Simulation summary

Co2NiRh in Pmma by DFT-r2SCAN => optical absorption per unit volume of a small spherical particle in water between 400 and 700 nm 11 μm²/μm³, optical absorption per unit volume of a small spherical particle in water between 700 and 1350 nm 3.3 μm²/μm³
orthorhombic HfZrZn2Ga in No. 38 by DFT-r2SCAN => optical absorption per unit volume of a small spherical particle in water between 400 and 700 nm 13 μm²/μm³, optical absorption per unit volume of a small spherical particle in water between 700 and 1350 nm 5.5 μm²/μm³
K2Sc2Bi2Se in I4/mmm by r2SCAN+rVV10 => optical absorption per unit volume of a small spherical particle in water between 400 and 700 nm 15 μm²/μm³, optical absorption per unit volume of a small spherical particle in water between 700 and 1350 nm 4.2 μm²/μm³
monoclinic Ta2Se in No. 12 by DFT-r2SCAN => optical absorption per unit volume of a small spherical particle in water between 400 and 700 nm 14 μm²/μm³, optical absorption per unit volume of a small spherical particle in water between 700 and 1350 nm 5.0 μm²/μm³
Ca2CuZn2Sb3 in P63/mmc by r2SCAN+rVV10 => optical absorption per unit volume of a small spherical particle in water between 400 and 700 nm 6.4 μm²/μm³, optical absorption per unit volume of a small spherical particle in water between 700 and 1350 nm 0.33 μm²/μm³
BaAu3Ga in I4mm by DFT-r2SCAN => optical absorption per unit volume of a small spherical particle in water between 400 and 700 nm 23 μm²/μm³, optical absorption per unit volume of a small spherical particle in water between 700 and 1350 nm 6.6 μm²/μm³
tetragonal Dy2MgSi2 in No. 127 by DFT-r2SCAN => optical absorption per unit volume of a small spherical particle in water between 400 and 700 nm 12 μm²/μm³, optical absorption per unit volume of a small spherical particle in water between 700 and 1350 nm 5.1 μm²/μm³
Mo3Al2Si4 in C2 by DFT-r2SCAN => optical absorption per unit volume of a small spherical particle in water between 400 and 700 nm 6.8 μm²/μm³, optical absorption per unit volume of a small spherical particle in water between 700 and 1350 nm 2.6 μm²/μm³
Zr3MoRh2 in P-3m1 by DFT-r2SCAN => optical absorption per unit volume of a small spherical particle in water between 400 and 700 nm 11 μm²/μm³, optical absorption per unit volume of a small spherical particle in water between 700 and 1350 nm 3.8 μm²/μm³
PdAl in P213 by DFT-r2SCAN => optical absorption per unit volume of a small spherical particle in water between 400 and 700 nm 16 μm²/μm³, optical absorption per unit volume of a small spherical particle in water between 700 and 1350 nm 5.0 μm²/μm³
orthorhombic W6MoCr in No. 65 by DFT-r2SCAN => optical absorption per unit volume of a small spherical particle in water between 400 and 700 nm 10 μm²/μm³, optical absorption per unit volume of a small spherical particle in water between 700 and 1350 nm 4.4 μm²/μm³
La3Ag2Zn7 in R-3m by DFT-r2SCAN => optical absorption per unit volume of a small spherical particle in water between 400 and 700 nm 20 μm²/μm³, optical absorption per unit volume of a small spherical particle in water between 700 and 1350 nm 4.1 μm²/μm³
Sc4Cu2Ga5 in P2/m by DFT-r2SCAN => optical absorption per unit volume of a small spherical particle in water between 400 and 700 nm 17 μm²/μm³, optical absorption per unit volume of a small spherical particle in water between 700 and 1350 nm 6.1 μm²/μm³
hexagonal Mn2BiTe in No. 187 by DFT-r2SCAN => optical absorption per unit volume of a small spherical particle in water between 400 and 700 nm 13 μm²/μm³, optical absorption per unit volume of a small spherical particle in water between 700 and 1350 nm 2.3 μm²/μm³
monoclinic ScGaSi in No. 12 by DFT-r2SCAN => optical absorption per unit volume of a small spherical particle in water between 400 and 700 nm 12 μm²/μm³, optical absorption per unit volume of a small spherical particle in water between 700 and 1350 nm 4.3 μm²/μm³
rhombohedral Hf2AuZn16 in No. 160 by DFT-r2SCAN => optical absorption per unit volume of a small spherical particle in water between 400 and 700 nm 9.8 μm²/μm³, optical absorption per unit volume of a small spherical particle in water between 700 and 1350 nm 4.9 μm²/μm³